Computed values

With rev-vdW-DF2 on r²SCAN+rVV10 geometries, we obtain for the reaction Si-O + NH3 → Si-NH2 + H-O of one molecule with one Si-O bond in amorphous SiO2 containing one OH for every six silicon atoms (simulated as Si36O75H6) (single reaction site picked for a low TS: breaking bond 1.63 Å, first shell of attacked Si 4 O, first shell of leaving O 2 Si, angle at leaving atom 138°) (remark: not checked against measurements; the glass is a bond-switching model) an initial-state energy (molecule next to the bond) referenced to the free gas and the bare glass of -0.50 eV. With r²SCAN, we obtain for an In atom (bonded to 6 O at 2.12 to 2.38 Å) in melt-quenched amorphous InGaZnO4 (quench rate 270 K/ps) (defect-free quenched configuration #6) (remark: such values missed their lab check, which had only other elements; a learned potential made the glass) a C_Q(¹¹⁵In) of -222 MHz and a quadrupolar asymmetry of 0.69.